{"formula": "CdI2-type HfSe2", "xc": "r2SCAN+rVV10", "cell volume per atom [A^3/atom]": 25.2}
{"formula": "Ta2VSi2C5", "sg": "P3m1", "xc": "PBEsol", "cell volume per atom [A^3/atom]": 11.8}